DFT results

CuAg₃C₄N₄S₄ [P1]
functional: PET-OMAD-S (machine-learned potential)
GH: 6.54 GPa
Young's modulus (Voigt–Reuss–Hill average): 17.35 GPa
Voigt-Reuss-Hill Poisson ratio ν_VRH: 0.327
longitudinal sound speed in the polycrystalline material: 2.594 km/s
transverse sound velocity vt of the polycrystalline aggregate: 1.315 km/s
Debye characteristic temperature from elastic data: 170.7 K

Zr₃AlO [Cmcm]
functional: SevenNet-l3i5 (machine-learned potential)
GH: 47.75 GPa
Young's modulus (Voigt–Reuss–Hill average): 127.3 GPa
Voigt-Reuss-Hill Poisson ratio ν_VRH: 0.333
longitudinal sound speed in the polycrystalline material: 5.697 km/s
transverse sound velocity vt of the polycrystalline aggregate: 2.852 km/s
Debye characteristic temperature from elastic data: 364.0 K

wurtzite CdTe
functional: WC
GH: 13.93 GPa
Young's modulus (Voigt–Reuss–Hill average): 37.62 GPa
c11: 61.46 GPa
c12: 34.64 GPa
c13: 28.26 GPa
lab value: CdTe (F-43m): shear modulus 14.2 GPa; CdTe (zincblende, F-43m): Young's modulus 37 GPa

Sc2Sn3 [Immm]
functional: PET-MAD-S 1.6 (machine-learned potential)
GH: 24.52 GPa
Young's modulus (Voigt–Reuss–Hill average): 66.07 GPa
Voigt-Reuss-Hill Poisson ratio ν_VRH: 0.347
longitudinal sound speed in the polycrystalline material: 4.150 km/s
transverse sound velocity vt of the polycrystalline aggregate: 2.007 km/s
Debye characteristic temperature from elastic data: 231.8 K

Mg₂Pt₉Au [P4/mmm]
functional: PET-OMat-S (machine-learned potential)
GH: 59.95 GPa
Young's modulus (Voigt–Reuss–Hill average): 162.6 GPa
c11: 239.3 GPa
c12: 170.9 GPa
c13: 158.9 GPa
c33: 242.4 GPa

Sc₅YGaN₇ [R3m]
functional: PET-OMat-S (machine-learned potential)
GH: 106.6 GPa
Young's modulus (Voigt–Reuss–Hill average): 268.2 GPa
c11: 360.4 GPa
c12: 111.8 GPa
c13: 83.81 GPa
c33: 382.9 GPa

C₂₀H₁₀I₈O₄ [P-1]
functional: rVV10
GH: 5.32 GPa
Young's modulus (Voigt–Reuss–Hill average): 14.30 GPa
Voigt-Reuss-Hill Poisson ratio ν_VRH: 0.344
longitudinal sound speed in the polycrystalline material: 2.618 km/s
transverse sound velocity vt of the polycrystalline aggregate: 1.277 km/s

K4MgAsP [R3m]
functional: PET-OMat-S (machine-learned potential)
GH: 8.15 GPa
Young's modulus (Voigt–Reuss–Hill average): 20.62 GPa
c11: 26.29 GPa
c12: 8.65 GPa
c13: 6.87 GPa
c33: 34.47 GPa